Q: What does r²SCAN give for Bi5 In2 O12 (C2/m)?
A: The density is 8.86 g/cm³, the energy above competing phases is 85 meV/atom, the cohesive energy is 3.92 eV/atom and the states at Fermi level is 0.22 per eV per atom.

Task: estimate the r²SCAN+rVV10 result for Ba1 O2 Y2 (I4/mmm).
Answer: density 4.01 g/cm³, energy above competing phases 85 meV/atom, cohesive energy 5.85 eV/atom and states at Fermi level 0.49 per eV per atom

Q: What does r²SCAN give for B2 Fe1 Mn2 (P4/mbm)?
A: The density is 6.96 g/cm³, the energy above competing phases is 37 meV/atom, the cohesive energy is 5.04 eV/atom and the states at Fermi level is 0.52 per eV per atom.

Task: estimate the r²SCAN+rVV10 result for In1 Na1 Te2 (I4/mcm).
Answer: density 5.29 g/cm³, energy above competing phases -20 meV/atom and cohesive energy 2.93 eV/atom

Task: estimate the r²SCAN result for As1 Sc3 Te2 (C2/m).
Answer: density 5.39 g/cm³, energy above competing phases 40 meV/atom, cohesive energy 4.68 eV/atom and states at Fermi level 0.58 per eV per atom

Task: estimate the r²SCAN+rVV10 result for Ag2AlBSe4 (I-4).
Answer: density 5.49 g/cm³, energy above competing phases 33 meV/atom and cohesive energy 3.81 eV/atom

Task: estimate the r²SCAN result for As2 Ba1 (Pc).
Answer: density 5.27 g/cm³, energy above competing phases -1 meV/atom and cohesive energy 3.57 eV/atom

Task: estimate the r²SCAN result for Cr3 Si1 Ta2 (P63/mmc).
Answer: density 11.13 g/cm³, energy above competing phases 22 meV/atom, cohesive energy 5.46 eV/atom and states at Fermi level 0.31 per eV per atom

Task: estimate the vdW-DF-cx result for Sn2 Zr1 (Fddd).
Answer: density 8.16 g/cm³, energy above competing phases -100 meV/atom and states at Fermi level 0.37 per eV per atom

Task: estimate the r²SCAN+rVV10 result for rock-salt terbium monotelluride.
Answer: density 8.19 g/cm³, energy above competing phases 34 meV/atom and states at Fermi level 0.53 per eV per atom

Q: What does r²SCAN+rVV10 give for Hg1 Mg2 Se5 Zn2 (I-4m2)?
A: The density is 5.13 g/cm³, the energy above competing phases is 27 meV/atom and the cohesive energy is 3.06 eV/atom.

Q: What does r²SCAN give for Ca2 Ni3 O8 (C2/m)?
A: The density is 4.44 g/cm³, the energy above competing phases is -2 meV/atom and the cohesive energy is 4.82 eV/atom.

Q: What does r²SCAN+rVV10 give for Na1 Nb3 O6 (Immm)?
A: The density is 5.58 g/cm³ and the cohesive energy is 6.59 eV/atom.

Q: What does r²SCAN give for Ag2 Au1 F1 (R3m)?
A: The density is 11.60 g/cm³, the energy above competing phases is -4 meV/atom, the cohesive energy is 3.15 eV/atom and the states at Fermi level is 0.15 per eV per atom.

Task: estimate the r²SCAN+U result for CrNbO4 (I41md).
Answer: density 5.30 g/cm³ and energy above competing phases 8 meV/atom

Task: estimate the r²SCAN+U result for Y2FeSbO7 (Imma).
Answer: density 5.79 g/cm³ and energy above competing phases -2 meV/atom
In the lab, Y2FeSbO7 (pyrochlore, Fd-3m) shows a density of 5.811 g/cm³ (powder, calculated from X-ray cell).

Task: estimate the r²SCAN result for Ni2 Zn3 Zr1 (P6/mmm).
Answer: density 8.01 g/cm³, energy above competing phases -16 meV/atom, cohesive energy 3.59 eV/atom and states at Fermi level 0.73 per eV per atom

Task: estimate the r²SCAN result for Ti2Ga3Al (I-4m2).
Answer: density 5.97 g/cm³, energy above competing phases 2 meV/atom, cohesive energy 4.06 eV/atom and states at Fermi level 0.29 per eV per atom

Task: estimate the r²SCAN result for Bi1 O4 Sc1 (I41md).
Answer: density 6.79 g/cm³, energy above competing phases 40 meV/atom and cohesive energy 5.06 eV/atom

Q: What does r²SCAN give for Zr4TaC4 (I4/m)?
A: The density is 7.81 g/cm³, the energy above competing phases is 73 meV/atom, the cohesive energy is 7.66 eV/atom and the states at Fermi level is 0.44 per eV per atom.

Task: estimate the r²SCAN+rVV10 result for zinc-blende ZnS.
Answer: density 4.18 g/cm³, energy above competing phases -571 meV/atom and cohesive energy 3.34 eV/atom
Experimentally, it has a density of 4.09 g/cm³ (β, 300 K) and a cohesive energy of 3.17 eV per atom (sphalerite).

Q: What does r²SCAN+rVV10 give for Cu2 Si1 Te3 (Cmc21)?
A: The density is 5.81 g/cm³, the energy above competing phases is 29 meV/atom and the cohesive energy is 3.51 eV/atom.
Measurements on Cu2 Si1 Te3 (phase not stated) find a density of 5.69 g/cm³ (300 K).

Task: estimate the r²SCAN+rVV10 result for Sr2Zr7O16 (R-3).
Answer: density 5.61 g/cm³, energy above competing phases -4 meV/atom and cohesive energy 7.40 eV/atom

Task: estimate the r²SCAN+rVV10 result for LiRhAl3 (Cmcm).
Answer: density 4.59 g/cm³, energy above competing phases 9 meV/atom, cohesive energy 4.33 eV/atom and states at Fermi level 0.23 per eV per atom